First-principles data

amorphous Al0.7Sn0.3O1.2N0.3 on GaN by r²SCAN (remark: a learned potential made the glass) -> density of the dielectric 4.08 g/cm³, optical permittivity of the dielectric 3.54
Ni(111) on KTaO₃(110) by r2SCAN+rVV10 (remark: this method failed a lab check: a work of adhesion's change between two substrates) -> work of separation 1.11 J m⁻², W_ad (capped at 2γ_metal) 1.11 J m⁻², contact angle 123 deg
BaGeS3 in P21/c by r2SCAN+rVV10 -> shear modulus 14 GPa, Young's modulus of elasticity 37 GPa
InₓGa₁₋ₓAs (x = 0.4375)/GaAs, (001) orientation, at the in-plane lattice constant of GaAs by HSE06 with spin–orbit coupling -> band offset CBM(second layer) − CBM(first layer) 0.357 eV, band offset VBM(first layer) − VBM(second layer) 0.163 eV, theoretical bandgap of the first layer 0.784 eV, theoretical bandgap of the second layer 1.30 eV